DFT results

Calculations on [Zr(C3H2O4)2(H2O)4] in aqueous solution (square antiprismatic, singlet, ligand bound by 4 carboxyl O; ligand, in any protonation state: malonate) with B3LYP-D4/C-PCM with no outer waters yield a highest harmonic frequency of 3828 1/cm. With B3LYP-D4/C-PCM with no outer waters, we obtain for [Cu(C3H4N2)(OH)] in aqueous solution (linear, singlet, ligand bound by 1 ring N, protonated at ring N; ligand, in any protonation state: imidazole) a highest harmonic frequency of 3799 1/cm. Calculations on the [Ni(OH)(H2O)5]²⁺ complex in water (six-coordinate octahedral, total spin 3/2) with B3LYP-D4/C-PCM with no outer waters (remark: a ligand is largely a radical, so the oxidation state is only formal) yield a highest harmonic frequency of 3815 1/cm. Calculations on [Si(OH)3(H2O)2]⁺ in aqueous solution (singlet trigonal-bipyramidal complex) with B3LYP-D4/C-PCM with no outer waters yield a highest harmonic frequency of 3820 1/cm. Calculations on the aqueous [IrCl4(H2O)2]⁻ ion (oct., spin mult. 1) with B3LYP-D4/C-PCM with no outer waters yield a highest harmonic frequency of 3756 1/cm. Calculations on aqueous [NbO(O2)(OH)2(H2O)2]⁻ (distorted pentagonal bipyramidal, singlet, ligand bound by 2 O; ligand, in any protonation state: peroxide) with B3LYP-D4/C-PCM with no outer waters yield a highest harmonic frequency of 3839 1/cm. Calculations on the [Sn(OH)(H2O)5]³⁺ complex in water (oct., spin mult. 1) with B3LYP-D4/C-PCM with no outer waters yield a highest harmonic frequency of 3744 1/cm. With B3LYP-D4/C-PCM with no outer waters, we obtain for the aqueous [Au(S2O3)(H2O)]⁻ ion (linear, singlet, ligand bound by 1 S; ligand, in any protonation state: thiosulfate) a highest harmonic frequency of 3794 1/cm. With B3LYP-D4/C-PCM with no outer waters, we obtain for the [Au(C3H4N2)(OH)(H2O)2]²⁺ complex in water (square planar, singlet, ligand bound by 1 ring N, protonated at ring N; ligand, in any protonation state: imidazole) a highest harmonic frequency of 3740 1/cm. Calculations on aqueous [TiOCl4]²⁻ (square pyramidal, singlet) with B3LYP-D4/C-PCM with no outer waters yield a highest harmonic frequency of 960 1/cm. Calculations on [TiF5(H2O)]²⁻(aq) (octahedrally coordinated, doublet spin state) with B3LYP-D4/C-PCM with no outer waters yield a highest harmonic frequency of 3832 1/cm. Calculations on [VOF2(OH)(H2O)2] in aqueous solution (distorted octahedron, spin multiplicity 1) with B3LYP-D4/C-PCM with no outer waters yield a highest harmonic frequency of 3840 1/cm. With B3LYP-D4/C-PCM with no outer waters, we obtain for the [Bi(C6H5N3)(OH)(H2O)6]²⁺ complex in water (distorted dodecahedral, singlet, ligand bound by 1 ring N, protonated at ring N; ligand, in any protonation state: benzotriazole) a highest harmonic frequency of 3851 1/cm. With B3LYP-D4/C-PCM with no outer waters, we obtain for aqueous [Ga(C2H2O2S)(H2O)4]⁺ (octahedral, singlet, ligand bound by 1 carboxyl O and 1 thiol S; ligand, in any protonation state: thioglycolate) a highest harmonic frequency of 3801 1/cm. With B3LYP-D4/C-PCM with no outer waters, we obtain for [Ba(C4H4O6)(H2O)7] in aqueous solution (distorted bicapped square antiprismatic, singlet, ligand bound by 2 alcohol OH and 1 carboxyl O, protonated at coordinated alcohol O ×2; ligand, in any protonation state: L-tartrate) a highest harmonic frequency of 3846 1/cm. Calculations on aqueous [RuOF5]⁻ (octahedral, singlet) with B3LYP-D4/C-PCM with no outer waters (remark: a closed shell was kept, though an open one is lower) yield a highest harmonic frequency of 1047 1/cm.